formula, system, method, remark, "Al 2p3/2 core-level binding energy (CLBE, from the surface's pre-adsorption vacuum level, aligned to one measured peak) [eV]"
"AlN(0001) with three NH2 and one NH3 per four outermost Al atoms, one on each", "Al atom (bonded to 2 C and Cl, and to N of the surface) of intact adsorbed AlMe2Cl, coverage = 1.00/nm2", r²SCAN ΔSCF on r²SCAN+rVV10 geometries, "its lab check passed, but had no case like this; the slab has an unscreened polarization field; the slab's own field lowers the top's lines by roughly 0.55 eV against the substrate's; its calibration, in a metal, may not carry over", 77.09